DFT results

formula & space group & theory & remark & result \\
\hline
Cs3 Mn3 O16 V4 & P$\bar{1}$ & r²SCAN+U & the magnetic order is undecided & largest local moment 3.36 μ_B; saturation magnetization 0.32 T; magnetic energy difference ΔE = E$_{other}$ − E$_{FM}$ (lowest-energy other order) 0.0 meV per magnetic atom \\
Ag2 Cd1 Ge1 Se4 & I$\bar{4}$ & HSE06 & - & formation energy per atom -0.4 eV/atom \\
As1 In4 P3 & Amm2 & AFQMC on cohesion (with the RPA's size correction) & - & auxiliary-field QMC cohesive energy E$_{coh}$ 3.32 eV/atom; proportion of the cohesion energy arising from correlation effects 49 % \\
F8 Li2 Ni3 & P4$_3$32 & r²SCAN+U & the magnetic order is undecided & net magnetization 0.5 Bohr magnetons per atom \\